Crystal  Case  Functional  Remark  Interaction potential at an internuclear distance of 1.8 Å [eV]  Interaction potential at an internuclear distance of 2 Å [eV]
Os–Os pair (neutral atoms, isolated)  lowest electronic state found, relative to the separate atoms  scalar-relativistic LDA  not checked against measurements; lacks spin-orbit coupling, which matters here  -4.212  -6.362